W (110), bare, reaction MoCl5 → MoCl4* + Cl* at a full inhibitor layer of 1,3-dimethylimidazol-2-ylidene (bound by IMe → C5H7N2* + ½ H2; 3.4 per nm²), less one molecule per cell,, 1.48 nm² slab cell, gas phase at 10 Pa by transition-state theory on r2SCAN+rVV10 (remark: not checked against measurements; an unconfirmed saddle; with estimated vibrations) -> log10 of the backward rate constant (s⁻¹) at 400 °C 11.4, log10 of the reactive sticking coefficient at 400 °C 0.0
amorphous HfO2 with 6.7 OH per nm², reaction O-H* + Hf(OtBu)4 → O-Hf(OtBu)3* + tBuOH (Hf(OtBu)4 = tetrakis(tert-butoxo)hafnium) at a full inhibitor layer of aniline (bound by aniline + OH* → C6H6N* + H2O; 4.2 per nm²), less one molecule per cell,, 1.19 nm² cell, gas at 10 Pa by transition-state theory on optB88-vdW//r2SCAN+rVV10 (remark: not checked against measurements; a surface atom is drawn up, over an unknown barrier; an unconfirmed saddle; one patch of a glass that a learned potential made; with estimated vibrations) -> log10 of the backward rate constant (s⁻¹) at 250 °C 12.4, log10 of the reactive sticking coefficient at 250 °C -9.4
clean TiN(100) surface, reaction RuCp2 → C10H9Ru* + H* (by C-H scission, with the H going to the surface's N; RuCp2 = bis(cyclopentadienyl)ruthenium) at a full inhibitor layer of acetic acid (bound by AcOH → C2H3O2* + ½ H2; 5.6 per nm²), 1.78 nm² slab cell, gas phase at 10 Pa by transition-state theory on optB88-vdW//r2SCAN+rVV10 (remark: not checked against measurements; a higher saddle may lie on the way; a product has no bond to the surface, and might desorb; with estimated vibrations) -> log10 of the backward rate constant (s⁻¹) at 250 °C 6.7
bare Ru(0001), reaction HfCp(NMe2)3 → C11H22HfN3* + H* (by C-H scission; HfCp(NMe2)3 = (cyclopentadienyl)tris(dimethylamido)hafnium) at a full inhibitor layer of ethanol (bound by EtOH → C2H5O* + ½ H2; 5.7 per nm²), 1.57 nm² cell, gas at 10 Pa by transition-state theory on r2SCAN+rVV10 (remark: not checked against measurements; a product has no bond to the surface, and might desorb; an unconfirmed saddle; the inhibitors move aside, over an unknown barrier; with estimated vibrations) -> log10 of the backward rate constant (s⁻¹) at 250 °C 12.2
Mo (110), bare, reaction MoCl5 → MoCl4* + Cl* at a full inhibitor layer of CF3COOH (bound by CF3COOH → C2OF3* + O* + ½ H2; 3.9 per nm²), 1.54 nm² slab cell, gas phase at 10 Pa by transition-state theory on optB88-vdW//r2SCAN+rVV10 (remark: not checked against measurements; a product has no bond to the surface, and might desorb; from a constrained structure, not a true saddle; the inhibitors move aside, over an unknown barrier; with estimated vibrations) -> log10 of the backward rate constant (s⁻¹) at 400 °C 5.5
methylated amorphous SiO2 as a model for SiOCH, with 2.8 Si–CH3 nm⁻² and 1.4 OH nm⁻², reaction O-H* + Ru(acac)3 → O-Ru(acac)2* + Hacac (Ru(acac)3 = tris(acetylacetonato)ruthenium) at a full inhibitor layer of acetic acid (bound by AcOH + OH* → C2H3O2* + H2O; 0.7 per nm²), 1.45 nm² slab cell, gas phase at 10 Pa by transition-state theory on rev-vdW-DF2//r2SCAN+rVV10 (remark: not checked against measurements; one patch of a glass that a learned potential made; the slab may have a lower form; with estimated vibrations) -> log10 of the backward rate constant (s⁻¹) at 250 °C 2.2, EA (Arrhenius) for volatile product desorption at 250 °C 1.15 eV, log10 k in s⁻¹ for the product desorption step at 250 °C 6.7, log10 of the reactive sticking coefficient at 250 °C -23.2
amorphous Si3N4 with surface densities of 4.3 NH2 and 4.3 NH per nm², reaction N-H* + MoCl5 → N-MoCl4* + HCl at a full inhibitor layer of butylamine (bound by BuNH2 → C4H11N*; 1.7 per nm²), less one molecule per cell,, 1.16 nm² slab cell, gas phase at 10 Pa by transition-state theory on HSE06-D3(BJ)//r2SCAN+rVV10 (remark: not checked against measurements; an unconfirmed saddle; its edge-sharing tetrahedra may be unusually reactive; its electronic state is in doubt; one patch of a glass that a learned potential made; the slab has a lower form; with estimated vibrations) -> log10 of the backward rate constant (s⁻¹) at 400 °C 10.5